First-principles data

| crystal | symmetry | case | functional | remark | result |
|---|---|---|---|---|---|
| tetragonal silver cadmium oxide (Ag₂CdO₄) | I4₁/a, No. 88 | point defect Hᵢ | DD-RSH-CAM | further charges may be stable | donor level (+/0) above Ev 1.81 eV; donor level (+/0) below Ec 0.76 eV |
| monoclinic Hf₃O₃N₂ | Cm, No. 8 | point defect Al_Hf, Wyckoff position 2a (0, 0, 0) | r2SCAN with HSE06 band edges | further charges may be stable | photoluminescence linewidth at room temperature for recombination of a conduction-band electron with the defect in charge state 0 0.60 eV |
| PX-phase PbTiO₃ | - | point defect N_O, site multiplicity 8, Wyckoff letter h, frac. coords 0.03 0.6 0 | r2SCAN with HSE06 band edges | - | donor level (+/0) above Ev 0.72 eV; donor level (+/0) below Ec 2.79 eV; acceptor level (0/-) above Ev 0.95 eV; acceptor level (0/-) below Ec 2.56 eV |
| LaSiBO₅ stillwellite | P3₁, No. 144 | point defect Ge_B | r2SCAN with HSE06 band edges | - | transition level (+/-) above Ev 3.64 eV; transition level (+/-) below Ec 3.54 eV |
| α-SrSiO3 | C2/c | Sr migration by the vacancy mechanism, charge: 2, path: the easiest that leads in all three directions | r2SCAN on a learned potential's paths | - | migration barrier Em for 3D percolation 3.31 eV |
| zincblende Si₀.₅Ge₀.₅ | - | P_Ge–P_Si pair, ordered alloy phase | HSE06 hybrid DFT | P_Ge–P_Si(+2) can rearrange into a lower defect; P_Ge–P_Si can rearrange into a lower defect | spin magnetic moment in the +2 charge state 0 μ_B |
| monoclinic CaSb₂O₄(60-1) surface | C2/m, No. 12 | outermost layer a half layer of Sb, subsurface O, O, O, a half layer of Sb, Ca, a half layer of Sb, O, O, O, O, O, a half layer of Sb and Ca | r2SCAN+rVV10 | - | scalar surface stress ½ Tr f (positive if tensile) 0.2 N/m |
| Fe4Al3 | I4/mmm | neutral Al vacancy, site 4e at 0 0 0.29, Al-rich | r2SCAN meta-GGA | - | E_f 2.0 eV |
| Al2MoO6 | P42/mnm | Sm on Mo's site | r2SCAN with HSE06 band edges | further charges may be stable; 4f levels left out | triple acceptor level (2-/3-) above Ev 1.10 eV; triple acceptor level (2-/3-) below Ec 1.11 eV |
| orthorhombic ordered Sr₁.₅Ca₀.₅Ge(121) surface | Ibam, No. 72 | outermost layer Sr, subsurface Sr and SrCa | r2SCAN meta-GGA | - | energy of the lowest unoccupied surface state below the CBM 0.11 eV; scalar surface stress ½ Tr f (positive if tensile) 1.1 N/m |
| rhombohedral strontium zirconium oxide (Sr₂Zr₇O₁₆) | R-3, No. 148 | O vacancy (V_O) diffusion, ion charge: -2, path: the easiest that leads in all three directions | r2SCAN on a learned potential's paths | - | migration barrier Em for 3D percolation 2.22 eV |
| zinc-blende GaAs | F-43m | In on Ga's site next to a vacancy of Ga | HSE06 hybrid DFT | In_Ga–v_Ga can rearrange into a lower defect; shallow levels aren't counted | highest stable charge state 0 e; lowest stable charge state -3 e |